Computed values

PBE0-D3(BJ)/SMD//B3LYP-D4 with no outer waters run on displacement of 2 H2O from [Hf(OH)2(H2O)6]²⁺(aq) by C3H4O4(aq) to form [Hf(C3H2O4)(H2O)6]²⁺(aq), ligand, in any protonation state: malonate (remark: not checked against measurements, and ωB97M-V/SMD's mean absolute error on binding constants is 8.1 log units) finished: common logarithm of the reaction equilibrium constant at 25 °C = 7.2
r²SCAN-D4/SMD//B3LYP-D4 with no outer waters run on VO2(H2O)4+ + HF = VOF(OH)(H2O)3+ + H2O (aqueous) (remark: not checked against measurements, and ωB97M-V/SMD's mean absolute error on binding constants is 8.1 log units) finished: common logarithm of the reaction equilibrium constant at 25 °C = 6.7
ωB97M-V/SMD//B3LYP-D4 with no outer waters run on [SiO2(OH)2]²⁻ + C6H6O2 ⇌ [SiO(C6H4O2)(OH)2]²⁻ + H2O in water, ligand, in any protonation state: catecholate (remark: not checked against measurements, and ωB97M-V/SMD's mean absolute error on binding constants is 8.1 log units) finished: common logarithm of the reaction equilibrium constant at 25 °C = 7.7, standard Gibbs free energy of reaction at 25 °C = -43.9 kJ mol⁻¹
ωB97M-V/SMD//B3LYP-D4 with no outer waters run on formation of [TeO(HO2)3(OH)2]⁻ and H2O from [TeO(HO2)2(OH)3]⁻ and H2O2 in aqueous media, ligand, in any protonation state: peroxide (remark: not checked against measurements, and ωB97M-V/SMD's mean absolute error on binding constants is 8.1 log units) finished: common logarithm of the reaction equilibrium constant at 25 °C = -3.5, standard Gibbs free energy of reaction at 25 °C = 19.9 kJ mol⁻¹